Experimentally, unstrained ScAlO3 (perovskite, Pnma) has a density of 4.28 g/cm³. At the DFT-PBEsol level, ScAlO₃ (scandium aluminate) (#8) (-1.5% biaxial strain in the (100) plane) shows a lattice constant a of 12.74 Å, a lattice constant b of 3.063 Å, a lattice constant c of 5.825 Å, a density of 3.635 g/cm³, a mean distance to the nearest neighbour of 1.860 Å and a shortest distance from Al to its first shell of neighbours of 1.788 Å.

According to MS2, MnP-type vanadium monosulfide has a density of states within about 0.4 eV of the Fermi level of 0.779 states/eV per atom.

At the LDA (VWN) level, zinc-blende titanium monocarbide (#216) shows a hole mass (harmonic mean over directions) of 0.883 m_e.

At the DFT-PBEsol level, the cadmium cobalt oxide CdCoO₂ (#26) (spins ferromagnetic) shows a spin polarisation near the Fermi level of -87.57 % and a largest spin moment on one atom of 2.376 μB.

According to DFT-r2SCAN, NbTi₂C₂Si (#187) (remark: doubtful: the average over energy may be far from the value at the Fermi level itself, and can even change the other way) has a density of states within about 0.4 eV of the Fermi level of 0.367 states/eV per atom.

At the SCAN level, Sn₄S₅Se₃ (#8) (remark: doubtful: it includes the strain energy of another functional's geometry) shows an energy of formation of -0.42 eV/atom.

At the r²SCAN+rVV10 level, Sb2SSeTe (R3m) (-1.5% biaxial strain in the (0001) plane) shows an energy relative to the unstrained cell of 3.972 meV/atom and a mean in-plane stress, positive in tension of -1.521 GPa.

According to DFT (LDA), Li4TiO4 (Cmcm) (+2.25% shear strain between [001] and [010]) (remark: doubtful) has a mean electron mass of 3.81 m_e.

According to DFT-PBE, Cs₂Pb₂Cl₅Br (#65) has a computed smallest direct gap of 1.977 eV.

According to DFT-PBEsol, BaPSe₃ (#14) has an energy of formation of -1.03 eV/atom.

According to DFT-PBEsol, the magnesium zinc selenide MgZnSe₂ (#156) has an elastic Debye temperature of 245.9 K.

In the lab, GeO2 (rutile, P42/mnm) at ambient pressure shows a band gap of 4.6 eV. At the HSE06@PBE level, beta-quartz GeO2 (P6222) (at 12 GPa) shows a computed smallest direct gap of 5.392 eV.